Simulation summary

* CaWO4 in I41/a: r²SCAN G_VRH 38.07 GPa, VRH Young's modulus 99.37 GPa, C11 152.3 GPa, C12 68.38 GPa, C13 47.98 GPa [experiment: shear modulus 37.4 GPa (scheelite, single crystal, 298 K, isotropic average), Young's modulus 96 GPa, C11 143 GPa (single crystal, 293 K), C12 55.4 GPa (single crystal, 293 K), C13 50.4 GPa (single crystal, 293 K)]
* KRhO2 in P-3m1: MACE-MPA-0 (machine-learned potential) G_VRH 40.77 GPa, VRH Young's modulus 107.7 GPa, C11 186.3 GPa, C12 80.03 GPa, C13 41.42 GPa, C33 201.4 GPa
* ZnHg4S3Se2 in R3m: PET-OMAD-S (machine-learned potential) G_VRH 16.42 GPa, VRH Young's modulus 44.93 GPa, C11 82.61 GPa, C12 43.90 GPa, C13 40.58 GPa, C33 95.52 GPa
* AlCuTi2 in Pmmm: EAM (force field) (remark: doubtful: it relaxed to a cell whose proportions differ from the given one's by over 8%) G_VRH 33.42 GPa, VRH Young's modulus 90.37 GPa, ν (Hill average) 0.352, longitudinal sound speed in the polycrystalline material 5.511 km s⁻¹, polycrystalline transverse sound velocity 2.634 km s⁻¹, Debye temperature Θ_D from the average sound velocity 349.6 K